DFT results

## tetragonal VRuSi4 (P4/mmm, #123)
SevenNet-0 (machine-learned potential) results
lowest optical phonon at the zone centre (negative if imaginary): 147.5 cm⁻¹

## orthorhombic Al3GaAs4 (Amm2, #38), +2.4% isotropic strain within the (100) plane
DFT-PBEsol results
longest distance from As to its first shell of neighbours: 2.504 Å
strain normal to the (100) plane: -1.310 %

## cubic Mn4GeS8 (F-43m, #216)
RPBE results
remark: doubtful: it includes the strain energy of another functional's geometry
formation energy: -0.39 eV/atom

## orthorhombic TiTaSi4 (Amm2, #38)
DFT-PBEsol results
density of states within about 0.2 eV of the Fermi level: 0.429 states/eV per atom